First-principles data

formula & symmetry & system & theory & remark & m$_e$* [m_0] & observed \\
\hline
nitratine (NNaO$_3$) & No. 167 & - & GLLB-SC & - & 2.48 & - \\
3C-SiC & F-43m & +0.5% biaxial strain in the (001) plane & DFT-PBEsol & doubtful: the result may have an error that comes from the set-up or the analysis & 0.29 & unstrained SiC (zincblende, F-43m): electron mass = 0.31 m_e \\